LDA run on Ca and Zr co-doped wurtzite AlN (16.7% and 16.7% of cation sites, respectively), no applied stress, one SQS realization with cell contents Al32Ca8Zr8N48 (remark: the same calculation in r2SCAN+rVV10 missed its lab check) finished: basal-plane high-frequency permittivity ε∞,11, 3 ∥ c = 5.56, optical dielectric constant along the c-axis = 5.75
PBEsol run on wurtzite Ga0.75Sc0.25N with Lu on 16.7% of the cation sites, stress-free, one quasi-random Ga28Sc12Lu8N48 cell (remark: the same calculation in r2SCAN+rVV10 missed its lab check) finished: basal-plane high-frequency permittivity ε∞,11, 3 ∥ c = 6.36, optical dielectric constant along the c-axis = 6.60
r²SCAN run on Li and Al co-doped wurtzite ZnO (25% and 25% of cation sites, respectively), no applied stress, one SQS realization with cell contents Zn24Li12Al12O48 (remark: the same calculation in r2SCAN+rVV10 missed its lab check) finished: basal-plane high-frequency permittivity ε∞,11, 3 ∥ c = 3.42, optical dielectric constant along the c-axis = 3.48
LDA run on Zn and Hf co-doped wurtzite AlN (25% and 25% of cation sites, respectively), no applied stress, one SQS realization with cell contents Al24Zn12Hf12N48 (remark: the same calculation in r2SCAN+rVV10 missed its lab check) finished: basal-plane high-frequency permittivity ε∞,11, 3 ∥ c = 5.97, optical dielectric constant along the c-axis = 6.27
LDA run on Sc-doped wurtzite AlN with Sc on 33.3% of cation sites, no applied stress, one SQS realization with cell contents Al32Sc16N48 (remark: the same calculation in r2SCAN+rVV10 missed its lab check) finished: basal-plane high-frequency permittivity ε∞,11, 3 ∥ c = 5.35, optical dielectric constant along the c-axis = 5.66
PBEsol run on Sr and Zr co-doped wurtzite GaN (4.17% and 4.17% of cation sites, respectively), no applied stress, one SQS realization with cell contents Ga44Sr2Zr2N48 (remark: the same calculation in r2SCAN+rVV10 missed its lab check) finished: basal-plane high-frequency permittivity ε∞,11, 3 ∥ c = 6.12, optical dielectric constant along the c-axis = 6.33
r²SCAN run on wurtzite-type AlN containing 8.33 at.% substitutional phosphorus on an anion basis, Al48P4N44 cell at its equilibrium lattice parameters (remark: the same calculation in r2SCAN+rVV10 missed its lab check) finished: basal-plane high-frequency permittivity ε∞,11, 3 ∥ c = 4.58, optical dielectric constant along the c-axis = 4.88
LDA run on wurtzite AlN with Ca on 8.33% of the cation sites and Ti on 8.33% of the cation sites, (0001) film at +2% biaxial strain, one quasi-random Al40Ca4Ti4N48 cell (remark: the same calculation in r2SCAN+rVV10 missed its lab check) finished: basal-plane high-frequency permittivity ε∞,11, 3 ∥ c = 5.13, optical dielectric constant along the c-axis = 5.45
PBEsol run on Zn and Sn co-doped wurtzite GaN (16.7% and 16.7% of cation sites, respectively), no applied stress, one SQS realization with cell contents Ga32Zn8Sn8N48 (remark: the same calculation in r2SCAN+rVV10 missed its lab check; the gap is narrow, which makes responses unsure) finished: basal-plane high-frequency permittivity ε∞,11, 3 ∥ c = 7.32, optical dielectric constant along the c-axis = 7.51
PBEsol run on Zn and Hf co-doped wurtzite AlN (16.7% and 16.7% of cation sites, respectively), (0001) epitaxial film, +2% biaxial strain, alloy modeled by one Al32Zn8Hf8N48 SQS (remark: the same calculation in r2SCAN+rVV10 missed its lab check) finished: basal-plane high-frequency permittivity ε∞,11, 3 ∥ c = 5.57, optical dielectric constant along the c-axis = 5.87
r²SCAN+rVV10 run on B-doped wurtzite AlN with B on 4.17% of cation sites, (0001) epitaxial film, +3% biaxial strain, alloy modeled by one Al46B2N48 SQS (remark: this method missed its lab check) finished: basal-plane high-frequency permittivity ε∞,11, 3 ∥ c = 4.33, optical dielectric constant along the c-axis = 4.45
r²SCAN run on Mg and Ti co-doped wurtzite Al0.75Sc0.25N (8.33% and 8.33% of cation sites, respectively), no applied stress, one SQS realization with cell contents Al28Sc12Ti4Mg4N48 (remark: the same calculation in r2SCAN+rVV10 missed its lab check) finished: basal-plane high-frequency permittivity ε∞,11, 3 ∥ c = 5.12, optical dielectric constant along the c-axis = 5.46
PBEsol run on Sc-doped wurtzite AlN with Sc on 16.7% of cation sites, (0001) epitaxial film, -2% biaxial strain, alloy modeled by one Al40Sc8N48 SQS (remark: the same calculation in r2SCAN+rVV10 missed its lab check) finished: basal-plane high-frequency permittivity ε∞,11, 3 ∥ c = 4.96, optical dielectric constant along the c-axis = 5.22
PBEsol run on wurtzite Al0.67Sc0.33N with Mg on 8.33% of the cation sites and Si on 8.33% of the cation sites, stress-free, one quasi-random Al24Sc16Si4Mg4N48 cell (remark: the same calculation in r2SCAN+rVV10 missed its lab check) finished: basal-plane high-frequency permittivity ε∞,11, 3 ∥ c = 5.43, optical dielectric constant along the c-axis = 5.76
LDA run on wurtzite AlN with As on 4.17% of the anion sites, stress-free, Al48N46As2 cell (remark: the same calculation in r2SCAN+rVV10 missed its lab check) finished: basal-plane high-frequency permittivity ε∞,11, 3 ∥ c = 4.74, optical dielectric constant along the c-axis = 5.05
LDA run on wurtzite AlN with B on 16.7% of the cation sites and Y on 16.7% of the cation sites, stress-free, one quasi-random Al32B8Y8N48 cell (remark: the same calculation in r2SCAN+rVV10 missed its lab check) finished: basal-plane high-frequency permittivity ε∞,11, 3 ∥ c = 5.38, optical dielectric constant along the c-axis = 5.42